Q: What does LDA give for the calcium iron cobalt oxide Ca$_{2}$FeCoO$_{6}$ (space group Fm$\bar{3}$m) (in the unit cell of Sr$_{2}$FeCoO$_{6}$)?
A: The ⟨d$_{NN}$⟩ is 2.021 Å and the average distance from the Ca site to its 12 nearest neighbors is 2.643 Å.

Q: What does PBEsol give for CsRbI2 (space group P-3m1) (on the lattice of CsRbBr2)?
A: The ⟨d$_{NN}$⟩ is 3.478 Å and the average distance from the I site to its 6 nearest neighbors is 3.516 Å.